DFT results

At the r2SCANh level, Ga1 O8 Sb1 Ti2 (space group P2$_1$/c, no. 14) shows a computed least direct gap of 3.61 eV, a computed band gap with spin-orbit coupling of 3.61 eV, a density of 5.43 g/cm³ and an energy above competing phases of 32 meV/atom.

At the r2SCAN level, GeN (space group Cmc21) shows a computed least direct gap of 1.31 eV.

At the HSE06 level, magnesium tetraborate (MgB$_4$O$_7$) (space group Ama2, no. 40) shows a computed least direct gap of 9.15 eV.

According to HSE06, Fe2 K2 O9 Si2 (space group P$\bar{1}$, no. 2) has a computed least direct gap of 4.01 eV.